Simulation summary

| crystal | system | method | remark | result |
|---|---|---|---|---|
| amorphous In-Ga-Zn oxide (In:Ga:Zn = 5:1:3) | O atom (bonded to 1 In, 1 Ga and 1 Zn; 2.84 Å from the defect) at an O vacancy holding one H (charge +1; as H on metal; the missing O was bonded to 2 In, 1 Ga and 1 Zn; nearest metals Ga at 2.0 Å, In at 2.3 Å, In at 2.5 Å, Zn at 2.5 Å and In at 3.4 Å) | r2SCAN | such values missed their lab check; a learned potential made the glass | quadrupole coupling C_Q of ¹⁷O 4.94 MHz; field-gradient asymmetry η 0.22 |
| amorphous multicomponent oxide with In, Ga and Zn cations in a mole ratio of 1:3:6 | O atom (bonded to 1 In, 1 Ga and 2 Zn at 1.85 to 2.20 Å), pristine structure from quench run 2 | LAK on r2SCAN geometries | such values missed their lab check; a learned potential made the glass | quadrupole coupling C_Q of ¹⁷O -3.01 MHz |
| c-In<sub>2</sub>O<sub>3</sub> | hydrogen in an interstitial position | DD-RSH-CAM | - | distance from the H atom to its nearest neighbour, O (charge +1) 0.98 Å |
| (001) face of silicon (2×1 structure, rest of the surface covered with H) | band of the rock of SiH2 bonded to two Si (one mode per cell) at the reacting site before the step Cl* + H* → HCl(g) (with one atom from each of two neighbouring top atoms that aren't dimerised (SiH-Cl and SiH-H); each site atom also has an outer H), 2.4 nm² supercell | PBEsol | not checked against measurements; less sure, as it couples to atoms that were held; rough, from few k-points | infrared intensity (per cell, summed over both in-plane directions) 15 km/mol |